First-principles data

Q: What does LDA give for H4MgCdO4 [P1, no. 1] (remark: doubtful: it includes the strain energy of another functional's geometry)?
A: The energy of mixing from H2CdO2 and H2MgO2 in the Cm structure is 8.621 meV/atom.